DFT results

Al8SbAs7 (F-43m), Rh on Al's site, an ordered alloy, on the 16e site with 3 As + 1 Sb neighbours at a mean 2.49 Å by r2SCAN (remark: this charge state isn't settled) => distance from the Rh atom to its nearest neighbour, As (charge 0) 2.39 Å, displacement of the Rh atom from the lattice site (charge 0) 0.22 Å